Simulation summary

MgMnTe2 (P-4m2) was studied in r2SCAN+rVV10, where its hull distance equals 19 meV atom⁻¹, its cohesive energy Ec equals 3.35 eV atom⁻¹, its crystallographic density Dx equals 4.32 g/cm^3 and its SOC-corrected formation energy equals -0.770 eV atom⁻¹.